Computed values

Crystal; Symmetry; Case; Theory; Remark; Result
bare Pt(111); -; "reaction Hf(NMe2)4 → C8H23HfN4* + H* (by C-H scission; Hf(NMe2)4 = tetrakis(dimethylamido)hafnium) at a full inhibitor layer of butanethiol (bound by BuSH → C4H9S* + ½ H2; 5.4 per nm²), 1.67 nm² cell, gas at 10 Pa"; transition-state theory on rev-vdW-DF2//r2SCAN+rVV10; "not checked against measurements; a higher saddle may lie on the way; a surface atom is drawn up, over an unknown barrier; an unconfirmed saddle; with estimated vibrations"; "Arrhenius activation energy of the surface reaction starting from the adsorbed state at 250 °C 2.52 eV; log10 of the rate constant from the adsorbed state in s⁻¹ at 250 °C -15.0; log10 of the fraction of impinging molecules that react at 250 °C -30.2"
Ru(CH2CHCHCH2)(PhEt) adsorbed on Ru(0001) precovered with 7.5 NH per nm²; -; 1.59 nm² cell, PhEt: ethylbenzene; rev-vdW-DF2; -; "net atoms-in-molecules (AIM) charge of the adsorbate -0.48 e; ΔΦ (after minus before adsorption) 0.01 eV; highest harmonic vibrational frequency of the adsorbate 3099 cm^-1"
CHCHCO/Rh(211) adsorption system; -; -; rev-vdW-DF2; this method missed its lab check; ΔE_form with CH4, H2O and H2 gases as the energy reference 2.95 eV
bare copper(111); -; isopropanol adsorbed, lateral cell area: 0.88 nm²; RPBE//r2SCAN+rVV10; not checked against measurements; molecular adsorption energy (negative if bound) 0.23 eV
surface reaction CH3CH(CH3)NCHCHNH_ads → CH3CH(CH3)NCHCHN_ads + H_ads on NiSi(111), Ni/Si termination; -; -; r2SCAN+rVV10//rev-vdW-DF2; "not checked against measurements; the surface itself rearranges"; energy change of the surface reaction, each species adsorbed on its own 0.25 eV
gaseous HfF4(CO); -; name: carbonyltetrafluorohafnium; r2SCAN-D4//ωB97X-D3(BJ); "not checked against measurements; DFT may falsely share the charge between the ion's pieces"; adiabatic ionization energy (AIE) with the cation as a loose complex of fragments 12.02 eV
10-cation-layer free-standing (11-20) slab of hexagonal wurtzite ZnO (P63mc); -; 1 added O (peroxo) per side per 29 Å² cell; PBEsol on r2SCAN+rVV10 geometries; not checked against measurements; "specific surface energy (mean of both faces, relative to the crystal and free O2 at 0 K) 1.52 J/m2; ΔE vs. bulk WZ (P63mc) + free O2 at 0 K 276.4 meV per cation; reaction energy per O added to the bare film as a peroxide from O2 (negative if favourable) 0.863 eV; absolute value of the vacuum-level discontinuity across the film 0.00 eV"
short-circuited W(110)/Pca2_1-Hf0.5Zr0.5O2(001)/W(110) heterostructure; -; 8 cation planes thick, ordered alloy, bcc W strained to fit the film, abrupt single-domain model, polarization counted from cubic fluorite, with 1/2 O removed and 1/2 N added for each outermost cation at its top interface; LDA on r2SCAN+rVV10 geometries; not checked against measurements; "shift in the average of the top and bottom electron barriers on switching the polarization from down to up -0.36 eV; up-polarity energy with respect to down polarity 0.04 J/m2"
pre-reaction complex for the gas-phase reaction MoO2Br2 + HOSiH2OSiH2OH → MoO(OSiH2OSiH2OH)(OH)Br2; -; "singlet; second reactant: a molecular model of a pair of neighbouring silanols; surface modeled: silica"; r2SCAN-D4//ωB97X-D3(BJ); not checked against measurements; ΔH(298 K) relative to separated reactants -41.6 kJ mol⁻¹
monoclinic As2Se3; P21/c; interstitial B; r2SCAN+rVV10 with HSE06 band edges; "a charge may not be stable; a lower state may be missing"; "ε(+1/+3) − E_v 0.19 eV; E_c − ε(+1/+3) 1.81 eV"
bare Co(0001); -; reaction MoOCl4 → MoCl4* + O*, 0.84 nm² cell, gas at 10 Pa; transition-state theory on r2SCAN+rVV10; "this method missed its lab check on sticking probabilities; other bonds change too; the adsorbed molecule has a nearly broken bond; the path was followed in a higher electronic state; the product can fall back, so it assumes a further step that takes 1 s; with estimated vibrations"; "log10 of the net turnover frequency in s⁻¹ at 150 °C, neglecting competing reactions -2.4; log10 of the net turnover frequency in s⁻¹ at 250 °C, neglecting competing reactions -2.1; log10 of the net turnover frequency in s⁻¹ at 350 °C, neglecting competing reactions -1.8; log10 of the net turnover frequency in s⁻¹ at 450 °C, neglecting competing reactions -1.7"
bare rutile SnO2(110); -; reaction HfCl4 → HfCl3* + Cl* (dissociative adsorption), 1.29 nm² cell; transition-state theory on RPBE//r2SCAN+rVV10; "r2SCAN+rVV10 missed its lab check on barriers; sensitive to the slab's thickness; the saddle may be that of another motion"; log₁₀ of the first-order rate constant for reaction from the adsorbed state, in s⁻¹, at 100 °C 11.9
amorphous carbon-doped silicon oxide (SiCOH) with a methyl/Si molar ratio of one third (represented by Si30C10O55H30); -; reaction Si-CH3 + H2 → Si-H + CH4 of one molecule with one Si-CH3 bond, a single typical 1.84 Å bond between the attacked Si (bound to 3 O, 1 C) and the leaving C (bound to 3 H, 1 Si, angles to the bond 111°, 111°, 111°); PBE0-D3(BJ) on r2SCAN+rVV10 geometries; "not checked against measurements; the glass is a bond-switching model"; relative energy ΔE of the reactant complex (free gas + empty glass = 0) -0.07 eV
N2 on bare, buckled-dimer Si0.5Ge0.5(100) with p(2×2) periodicity; -; molecular adsorption, coverage 0.82 nm⁻²; r2SCAN+rVV10; one random arrangement of the alloy; "E_def,surf 0.12 eV; adsorbate distortion energy 0.02 eV; interaction energy of adsorbate and substrate frozen in their adsorbed geometries -0.37 eV; nonlocal vdW term of the adsorption energy -0.11 eV; zero-point energy change upon adsorption (ΔZPE) 0.05 eV; highest harmonic wavenumber of the adsorbate 2200 cm^-1"
low-density a-InGaZnO4 (ρ = 4.75 g/cm³); -; "O atom (bonded to 2 Ga and 1 Zn; 2.91 Å from the defect) at an O vacancy (charge 0; the missing O was bonded to 2 In and 1 Ga; nearest metals Ga at 1.4 Å, In at 1.7 Å, In at 2.3 Å, Ga at 3.3 Å and Zn at 3.8 Å)"; r2SCAN; "such values missed their lab check; a learned potential made the glass"; "electric quadrupole coupling constant C_Q of the O-17 nucleus -4.53 MHz; η (EFG) 0.88"
gas-phase dissociation MoO(NMe2)2⁺ → MoO(NMe2)⁺ + NMe2; -; -; ωB97M-V//ωB97X-D3(BJ); not checked against measurements; energy of dissociation at 0 K 4.05 eV
Al3Ni; Pnma; Ni on Al's site paired with one Al vacancy; RPBE; "the same calculation in r2SCAN missed its lab check on diffusion in compounds; its lowest form is Ni vacancy plus 2 × Ni on Al's site"; effective energy of formation of the defect at 300 °C, stoichiometric crystal 2.12 eV
hydroxylated monoclinic HfO2(001), with 7.6 bridging OH per nm², after replacing 7.6 OH per nm² by F; -; 1.05 nm² cell; RPBE//r2SCAN+rVV10; -; vacuum level shift relative to the unmodified surface, referenced to the electrostatic potential deep in the slab 0.84 eV
gaseous Ir(O2CH)3; -; name: tris(formato)iridium; binary-encounter-Bethe (BEB) theory on Hartree-Fock orbitals with an ωB97M-V threshold; "not checked against measurements; Hartree-Fock's electronic state may differ from DFT's"; "total electron ionization cross section at 70 eV 17.2 Å²; total electron ionization cross section at 100 eV 17.8 Å²; total electron ionization cross section at 200 eV 15.5 Å²; total electron ionization cross section at 500 eV 9.77 Å²; total electron ionization cross section at 1000 eV 6.10 Å²"
the gas-phase dissociative electron attachment e⁻ + IrCp(N2) → IrCp⁻ + N2; -; -; r2SCAN-D4//ωB97X-D3(BJ); not checked against measurements; thermodynamic threshold energy at 0 K 0.65 eV
gas-phase dissociative electron attachment e⁻ + PH2(NHtBu) → PH(NHtBu)⁻ + H; -; -; ωB97M-V//ωB97X-D3(BJ); not checked against measurements; thermodynamic threshold energy at 0 K 2.48 eV
gaseous TiCl2I⁻; -; triplet, anion of: dichloroiodotitanium; ωB97X-D3(BJ); -; "harmonic wave number ν̃ of vibration 1 of 6 in order of increasing energy 57 cm^-1; harmonic wave number ν̃ of vibration 2 of 6 in order of increasing energy 73 cm^-1; harmonic wave number ν̃ of vibration 3 of 6 in order of increasing energy 90 cm^-1; harmonic wave number ν̃ of vibration 4 of 6 in order of increasing energy 207 cm^-1; harmonic wave number ν̃ of vibration 5 of 6 in order of increasing energy 331 cm^-1; harmonic wave number ν̃ of vibration 6 of 6 in order of increasing energy 393 cm^-1"
gaseous GeCl2(NEt2)⁺; -; cation of: dichloro(diethylamido)germanium; ωB97M-V//ωB97X-D3(BJ); the ion is at best metastable; lowest-energy spin multiplicity 1
gas-phase dissociation GaMe2(NMe2) → GaMe2 + NMe2; -; -; ωB97M-V//ωB97X-D3(BJ); not checked against measurements; bond dissociation energy (BDE) at 0 K 3.40 eV